α-quartz SiO2 (space group P3221, #154), Zn dopant on a Si site, charge -1, spin 1/2, about C2 symmetry, nucleus: O with 2 Si at 1.61 to 1.62 Å, 2.69 Å from the atom with the most spin, mean of 2 alike by r²SCAN on HSE06 geometries (remark: in a test radical the isotropic part was over 25% off the all-electron value) => ¹⁷O Fermi contact term -1.23 MHz, ¹⁷O dipolar hyperfine coupling T (A∥ = a_iso + 2T) -1.66 MHz